| Formula | Symmetry | System | Functional | Remark | Result |
|---|---|---|---|---|---|
| NbCoCu4 | F-43m | - | DFT-LDA | - | atomic volume 11.8 Å3/atom |
| Ba2Co2OSe2F2 | I4/mmm | - | DFT (PBEsol) | - | bulk modulus K 73 GPa |
| monoclinic Lu4S2TeSeH4 | C2/m, #12 | - | PET-OMAD-S (machine-learned potential) | without LO-TO splitting | ω_max(Γ) 1169 cm^-1 |
| cubic TaCu3 | Pm-3m, #221 | - | DFT (PBEsol) | - | bulk modulus K 180 GPa |
| monoclinic RuGe2 | C2/m, #12 | under uniaxial strain of -1% in the [100] direction | BLYP | - | DOS within ~0.2 eV of EF 0.370 states/eV per atom; strain energy 1.176 meV atom⁻¹; uniaxial stress σ (positive in tension) -1.941 GPa |
| Cs2Rb2K3NaS4 | Fmm2 | - | MACE-MPA-0+D3(BJ) (machine-learned potential) | - | ΔEf -1.15 eV per atom |
| tetragonal MnSiAl | P4_2/mmc, #131 | - | HSE12s | doubtful | atomic volume 17.2 Å3/atom |
| MnGa | Cmcm | - | r2SCAN meta-GGA | - | lowest optical phonon frequency at Γ (imaginary shown as negative) 78.52 cm^-1 |
| monoclinic La4Sn3Ge | Cm, #8 | - | DFT (PBEsol) | - | bulk modulus K 64 GPa |
| Hf3Au2 | I4/mmm | - | WC | - | atomic volume 19.5 Å3/atom |
| trigonal TiSnS4 | P3m1, #156 | (0001) biaxial strain, ε = -3% | HLE16 | - | theoretical energy gap 0.36 eV |
| tetragonal SrRhGe3 | I4mm, #107 | at 10 GPa | AM05 | - | atomic volume 18.1 Å3/atom |